Simulation summary

| Crystal | Symmetry | Case | Method | Remark | Result |
|---|---|---|---|---|---|
| amorphous In-Ga oxide (In:Ga = 3:1) | - | Ga atom (bonded to 4 O; 3.38 Å from the defect) at an O vacancy holding two H (charge +2; as one H on metal and a hydroxyl; the missing O was bonded to 1 In and 2 Ga; nearest metals Ga at 1.7 Å, Ga at 2.2 Å, In at 2.4 Å, In at 3.2 Å and Ga at 3.4 Å) | DFT (r2SCAN) | such values missed their lab check; a learned potential made the glass; includes a lasting rearrangement of the glass | ⁷¹Ga QCC (C_Q) 22.4 MHz; EFG asymmetry parameter η 0.58 |
| gaseous ScCl3(OMe2)⁺ | - | doublet, cation of: trichloro(dimethyl ether)scandium | ωB97X-D3(BJ) | - | zero-point energy 2.343 eV |
| GaN in the NaCl (B1) structure containing 4.17% neodymium on the metal sites | - | relaxed lattice parameters and positions (zero stress), one Ga46Nd2N48 SQS, no configurational averaging | r2SCAN+rVV10 | this method missed its lab check | ΔE vs. wurtzite (B4) 847.3 meV per formula unit |
| gas-phase dissociation In(SiMe3)Cl2⁻ → In(SiMe3)Cl + Cl⁻ | - | - | ωB97M-V//ωB97X-D3(BJ) | not checked against measurements | ΔE_diss(0 K) 1.94 eV |
| bare Co(0001) slab | - | surface Co atom (bonded to 9 Co, and to Mo of the adsorbate; 0.1 Å below the adsorbate-free surface's top heavy atom) beside the adsorbed product of the step MoO2Cl* → MoO2* + Cl* (earlier: MoO2Cl2 dissociates at its bond to Cl), 1.19 nm⁻² coverage | PBEsol ΔSCF on r2SCAN+rVV10 geometries | its lab check passed, but had no case like this; its calibration, in a metal, may not carry over; the product may have lower forms; about the mean of a spin-split line | Co 2p3/2 core-level binding energy relative to E_F (calibrated against one experimental peak) 778.44 eV |
| Ce-alloyed polar Pca2₁ Hf0.5Zr0.5O2 with Ce on 6.25% of cation sites | - | on a (111) polar-phase template at +2% epitaxial strain, in its own energetically favored orientation, one Hf15Zr15Ce2O64 quasirandom configuration | r2SCAN+rVV10 | - | effective CN of O 3.3; mean bond length of oxygen atoms 2.156 angstrom |
| isolated neutral Cr–W diatomic system | - | lowest electronic state found, relative to the separated-atom limit | scalar-relativistic CCSD(T) | not checked against measurements; lacks spin-orbit coupling, which matters here; less sure, as one determinant describes the pair poorly | pair interaction energy at an interatomic distance of 1.2 Å 37.68 eV; pair interaction energy at an interatomic distance of 1.3 Å 19.47 eV; pair interaction energy at an interatomic distance of 1.6 Å -0.140 eV; pair interaction energy at an interatomic distance of 1.8 Å -1.716 eV |
| HfZrO4 | Pc, monoclinic | complex formed by W replacing Hf and F replacing O, ordered alloy, lowest-energy configuration for each charge state | DFT (r2SCAN) | the supercell may bias an open shell's anisotropy; not checked against measurements | slope of defect formation energy vs. (001) biaxial tensile strain, charge state +1, Fermi level at VBM 31 meV/%; dE_f/dε (uniaxial stress ∥ [100], tensile ε > 0, q = +1, E_F = E_VBM) -2 meV/% |
| a-In2O3 | - | O atom (bonded to 4 In; 3.63 Å from the defect) at interstitial H (charge -1; as a hydroxyl; nearest metals In at 2.6 Å, In at 2.7 Å, In at 3.0 Å, In at 3.1 Å and In at 3.2 Å) | LAK on r2SCAN geometries | such values missed their lab check; a learned potential made the glass; it may ionize in a larger cell; metals trap two of the electrons, and in HSE06 such forms are almost never as stable as charge +1; includes a lasting rearrangement of the glass | ¹⁷O C_Q -1.33 MHz |
| a-Si3N4 with 4.3 NH2/nm² and 4.3 NH/nm² | - | dimethylbis(methylcyclopentadienyl)hafnium adsorbed on a full inhibitor layer of acetic acid (bound by AcOH + NH2* → C2H3O2* + NH3; 4.3 per nm²), less one molecule per cell,, A = 1.16 nm² per cell | transition-state theory on HSE06-D3(BJ)//r2SCAN+rVV10 | not checked against measurements; crowded by its periodic images; one patch of a glass that a learned potential made; the slab has a lower form; with estimated vibrations | molecular desorption activation energy from the local Arrhenius slope at 250 °C 0.87 eV; base-10 logarithm of the rate constant for desorption of the intact molecule in s⁻¹ at 150 °C 8.0; base-10 logarithm of the rate constant for desorption of the intact molecule in s⁻¹ at 250 °C 10.0; base-10 logarithm of the rate constant for desorption of the intact molecule in s⁻¹ at 350 °C 11.3 |
| AlHMe2 adsorbed on hydroxylated α-Al2O3(0001), with 15.3 bridging OH per nm² | - | coverage 0.73 per nm², intact | r2SCAN+rVV10 | - | shortest Al(adsorbate)-O(surface) bond length 1.90 angstrom; largest change in aluminum-hydrogen bond length on adsorption 0.039 angstrom; largest change in aluminum-carbon bond length on adsorption 0.038 angstrom |
| an O vacancy in a stack of amorphous Al2O3 between TiN(001) electrodes | - | 2.2 Å from the electrode's outer plane at interface 1, at a site bonded to 3 Al + 1 Ti, 8.6×10¹³ per cm² | LAK | one site in one model; includes a wider rearrangement of the stack; only its sign was checked against measurements | shift in electron barrier height (positive if the EWF increases) 0.05 eV |
| Mg,O-codoped wurtzite AlN with 8.33% of the cation sites occupied by Mg and 8.33% of the anion sites by O | - | unstressed, one Al44Mg4N44O4 SQS, +P to −P along the lowest unconstrained path located, 48 f.u. switched | HSE06 on r2SCAN+rVV10 geometries | not checked against measurements | energy barrier for polarization reversal 77.8 meV per formula unit |
| gas-phase reaction Si(NHEt)(OMe)3 → Si(NH2)(OMe)3 + C2H4 | - | - | ωB97M(2)//PBE0-D3(BJ) | not checked against measurements | 298 K reaction enthalpy 68.8 kJ mol⁻¹ |
| surface reaction CH2CHCCHCHCHC* + O* ⟶ CHCHCCHCHCHC* + OH* on the Rh(111) slab | - | - | rev-vdW-DF2 | - | d_TS(C-H), breaking bond 1.42 angstrom; H-O bond length in the transition state (forming bond) 1.42 angstrom; magnitude of the TS imaginary frequency with the slab atoms held fixed 1533 cm^-1; net charge on the adsorbate at the saddle point (Bader partitioning) -1.27 e; change in forward activation energy on including zero-point energy -0.18 eV |
| monoclinic HfO2 | P21/c, monoclinic | complex formed by N replacing O and N replacing O, charge +1, spin 1/2, on the O site with 3 Hf at a mean 2.08 Å and the O site with 3 Hf at a mean 2.08 Å, about C1 symmetry, nucleus: Hf with 5 O at 2.09 to 2.17 Å and 2 N at 2.10 to 2.19 Å, 2.1 Å from the atom with the most spin | DD-PBE0 on HSE06 geometries | - | net unpaired spin inside the atomic Voronoi polyhedron 0.000 electrons |